an isolated system of one neutral zirconium atom and one neutral silver atom (lowest electronic state found, spin-unrestricted) was studied in scalar-relativistic PBE0 (remark: unlike r2SCAN's), where its number of spin-up minus spin-down electrons with the atoms 0.4 Å apart equals 1 and its number of spin-up minus spin-down electrons with the atoms 0.45 Å apart equals 3.